Simulation summary

rhombohedral GeSiCSn in R3m, #160, (11-20) surface, slab thickness = 5.7 Å; PBE; surface energy 1.07 J/m^2
cubic Co-Ti compound CoTi in Pm-3m, #221, (110) surface, slab thickness = 12.5 Å; PET-OMat-S (machine-learned potential); surface energy 1.71 J/m^2
orthorhombic Pt2GeSi in Pmma, #51, (100) surface, slab thickness = 9.9 Å; PBE; surface energy 0.53 J/m^2
rhombohedral Ru-Ni compound RuNi in R-3m, #166, (10-10) surface, slab thickness = 5.2 Å; PBEsol; surface energy 2.93 J/m^2
trigonal vanadium gallium antimonide (VGaSb) in P3112, #151, (0001) surface, slab thickness = 9.3 Å; PET-OMat-S (machine-learned potential); surface energy 0.83 J/m^2
hexagonal Zr-Re compound ZrRe2 in P63/mmc, #194, (10-10) surface, slab thickness = 13.7 Å; PET-MAD-S 1.6 (machine-learned potential); surface energy 2.90 J/m^2
bcc Mo, (111) surface, slab thickness = 4.5 Å; LDA (remark: doubtful: it includes the strain energy of another functional's geometry); surface energy 3.43 J/m^2 [measured: Mo (bcc, Im-3m): mean surface energy = 2.2 J/m²]
monoclinic Pd2TeS3 in P21, #4, (001) surface, slab thickness = 6.2 Å; r2SCAN (remark: doubtful: it includes the strain energy of another functional's geometry); surface energy 0.00 J/m^2
orthorhombic tantalum tungsten silicide (TaWSi4) in Cmmm, #65, (010) surface, slab thickness = 4.0 Å; r2SCAN+SOC (remark: doubtful: it includes the strain energy of another functional's geometry); surface energy 2.37 J/m^2
tetragonal tantalum niobium carbide (TaNbC2) in P4/mmm, #123, (110) surface, slab thickness = 4.4 Å; WC (remark: doubtful: it includes the strain energy of another functional's geometry); surface energy 1.92 J/m^2
orthorhombic Au-Ga compound AuGa in Pnma, #62, (001) surface, slab thickness = 12.7 Å; PBE (remark: doubtful: it includes the strain energy of another functional's geometry); surface energy 0.88 J/m^2
orthorhombic cadmium antimonide (CdSb) in Pbca, #61, (001) surface, slab thickness = 8.7 Å; PBE; surface energy 0.23 J/m^2
hexagonal Ti-Ga compound Ti2Ga in P63/mmc, #194, (10-10) surface, slab thickness = 3.9 Å; PET-MAD-S 1.6 (machine-learned potential); surface energy 2.27 J/m^2
rock-salt HfN in Fm-3m, (001) surface, 9.0 Å film; r2SCAN; surface energy 1.74 J/m^2
orthorhombic manganese zinc telluride (MnZnTe2) in Pnnm, #58, (001) surface, slab thickness = 6.3 Å; PBE (remark: doubtful: it includes the strain energy of another functional's geometry); surface energy 0.40 J/m^2
orthorhombic Ti2Ni2GeSi in Pmn21, #31, (100) surface, slab thickness = 5.5 Å; LDA; surface energy 2.78 J/m^2
CsCl-type VFe, (110) surface, slab thickness = 4.0 Å; r2SCAN+rVV10 (remark: doubtful: it includes the strain energy of another functional's geometry); surface energy 2.71 J/m^2
tetragonal SnSiO4 in P-421m, #113, (100) surface, slab thickness = 4.5 Å; PBE; surface energy 0.22 J/m^2
rhombohedral yttrium aluminum oxide (YAlO3) in R-3c, #167, (11-20) surface, slab thickness = 5.3 Å; PBEsol; surface energy 1.34 J/m^2
rutile VO2 in P42/mnm, #136, (100) surface, slab thickness = 9.1 Å; PW91 (remark: doubtful: it includes the strain energy of another functional's geometry); surface energy 0.59 J/m^2
hexagonal cesium indium oxide (CsInO2) in P63/mmc, #194, (11-20) surface, slab thickness = 6.8 Å; LAK (remark: doubtful: it includes the strain energy of another functional's geometry); surface energy 0.40 J/m^2
orthorhombic PtSi, (001) surface, slab thickness = 14.8 Å; PBEsol; surface energy 1.72 J/m^2
orthorhombic Fe-Co-Ni compound FeCoNi2 in Pmm2, #25, (110) surface, slab thickness = 6.1 Å; r2SCAN (remark: doubtful: it includes the strain energy of another functional's geometry); surface energy 2.14 J/m^2
Mn3Ir in P63/mmc, (0001) surface, 4.0 Å film; MACE-MPA-0 (machine-learned potential); surface energy 2.08 J/m^2
RuNiGe2 in P21, (001) surface, 14.2 Å film; MACE-MPA-0 (machine-learned potential); surface energy 1.51 J/m^2
rhombohedral Ga2PSb in R-3m, #166, (11-20) surface, slab thickness = 5.6 Å; PBE; surface energy 0.51 J/m^2
tetragonal La-Ni-In compound La2Ni2In in P4/mbm, #127, (100) surface, slab thickness = 7.5 Å; MACE-MPA-0 (machine-learned potential); surface energy 0.94 J/m^2
α-quartz GeO2, (0001) surface, slab thickness = 5.7 Å; r2SCAN+D3(BJ) (remark: doubtful: it includes the strain energy of another functional's geometry); surface energy 2.03 J/m^2
tetragonal gallium aluminum arsenide (GaAl2As3) in I-4m2, #119, (100) surface, slab thickness = 10.1 Å; PBE (remark: doubtful: it includes the strain energy of another functional's geometry); surface energy 0.67 J/m^2
hexagonal Ta2N in P-31m, #162, (10-10) surface, slab thickness = 9.1 Å; r2SCAN (remark: doubtful: it includes the strain energy of another functional's geometry); surface energy 3.05 J/m^2
cubic Nb-Ru-Al compound NbRu2Al in Fm-3m, #225, (110) surface, slab thickness = 4.3 Å; PBEsol; surface energy 2.67 J/m^2
trigonal tantalum niobium carbide (Ta2NbC3) in P-3m1, #164, (10-10) surface, slab thickness = 8.2 Å; PET-OMat-S (machine-learned potential); surface energy 3.03 J/m^2